When an atomically thin sheet of PtSnHfSe6 [Cm, #8] (1 layer) is calculated with MACE-MPA-0+D3(BJ) (machine-learned potential), the cleavage energy Ecl is 0.49 J/m^2.
We ran r2SCAN+rVV10 on Nb_Mn× in Ru2MnNb [P4/mmm, #123] (32-atom cell) and found that its density of states within about 0.4 eV of the Fermi energy is 0.493 states/eV per atom, its spin polarization near EF is 48.42 %, its total spin moment per cell is 29.37 μ_B and its maximum local spin moment is 3.882 μ_B.
We ran r2SCAN+D3(BJ) on the (100) ordered Hg0.6Zn0.4Te surface [C2, #5] (15.0 Å film) and found that its ionization potential is 5.48 eV.
We ran HISS on the (100) CoIr8 surface [I4/mmm, #139] (4.0 Å film) and found that its magnetization M is 0.40 μB per atom.
When a neutral Ce vacancy in CeNiAs [P-6m2] (24-atom cell) is calculated with PBEsol+SOC, the density of states within about 0.4 eV of the Fermi energy is 2.236 states/eV per atom, the total spin moment per cell is 2.442 μ_B, the maximum local spin moment is 0.359 μ_B and the largest orbital moment magnitude on any atom is 0.292 μ_B.
We ran optB88-vdW on Ca_Y in M'-type TaYO4 (1 in 4) (remark: doubtful: the moment doesn't fit the electron count, so bands are partly filled on this k-mesh) and found that its total spin moment per cell is 0.721 μ_B and its maximum local spin moment is 0.045 μ_B.
We ran PET-OMAD-S (machine-learned potential) on Ag4HfSc [P4/mmm, #123] and found that its minimum optical phonon frequency ω_min at the Γ point (imaginary modes negative) is 85.64 cm^-1.
We ran HISS on the (110) NiRu4Hf5 surface [P4/mmm, #123] (9.0 Å film) (remark: doubtful: it includes the strain energy of another functional's geometry) and found that its surface energy γ is 2.52 J/m^2.
When AlTi4SiN2 [P-6m2, #187] is calculated with r2SCAN, the lattice parameter a is 2.976 Å and the c-axis length is 13.20 Å.
We ran vdW-DF-cx on a neutral Mo vacancy in V2WMoTe8 [P3m1] (48-atom cell) (remark: doubtful: the moment doesn't fit the electron count, so bands are partly filled on this k-mesh) and found that its total spin moment per cell is 7.494 μ_B and its maximum local spin moment is 1.128 μ_B.
We ran r2SCAN on the (001) surface of NbPtGe [Pnma] (11.2 Å film) and found that its electron work function is 4.49 eV.
When neutral vanadium on the Al site in AlV3 [Fm-3m, #225] (32-atom cell) is calculated with r2SCAN, the mean outward displacement of first-shell atoms from the defect site is -0.098 Å and the max. displacement of host atoms is 0.098 Å.
When V_O× in double perovskite ReZnBa2O6 (40-atom cell, from the pure elements) is calculated with PBEsol, the formation energy is 5.03 eV.
When the (110) Al2GeTe surface [I-42d, #122] (14.8 Å film) is calculated with PBEsol, the surface energy γ is 0.66 J/m^2.
When the (110) Mo4VTa5 surface [P4/mmm, #123] (9.0 Å film) is calculated with vdW-DF3-opt2 (remark: doubtful: it includes the strain energy of another functional's geometry), the surface energy γ is 2.89 J/m^2.
We ran mBEEF on Ru_Ge in rutile GeO2 [P42/mnm, #136] (1 in 8) (remark: doubtful: it includes the strain energy of another functional's geometry) and found that its substitution energy is 2.14 eV.
When Ga_i× in Ga5N4P [R3m, #160] (30-atom cell) is calculated with r2SCAN, the density of states within about 0.4 eV of the Fermi energy is 0.100 states/eV per atom.
When BiCs2F6 [P-3m1, #164] is calculated with r2SCAN, the E_form is -2.64 eV/atom.
We ran r2SCAN on Al_Co in Cu2Co3Y [P6/mmm, #191] (1 in 18) and found that its density of states within about 0.4 eV of the Fermi energy is 0.620 states/eV per atom, its spin polarization near EF is -38.80 %, its total spin moment per cell is 23.76 μ_B and its maximum local spin moment is 1.758 μ_B.
We ran HSE06+D3(BJ) on Sb2Se2Te [R-3m, #166] and found that its calculated widest band gap in the vicinity of the Fermi level is 0.761 eV and its calculated energy of the lowest unoccupied state relative to the highest occupied state is 0.761 eV.
We ran r2SCAN+D3(BJ)-ATM+SOC on V15W [Cmmm] and found that its density of states within about 0.4 eV of the Fermi energy is 1.540 states/eV per atom.
We ran HSE12 on Tl2O6BrCl [R3m, #160] (remark: doubtful) and found that its effective mass of electrons is 0.93 m_e.
We ran OFR2 on AuCo4Ti [F-43m, #216] (remark: doubtful) and found that its density of states within about 0.4 eV of the Fermi energy is 1.146 states/eV per atom, its spin polarization near EF is -61.30 % and its maximum local spin moment is 1.526 μ_B.
We ran PBEsol on Pt_Ta in A15 AuTa3 (1 in 24) and found that its density of states within about 0.4 eV of the Fermi energy is 0.972 states/eV per atom.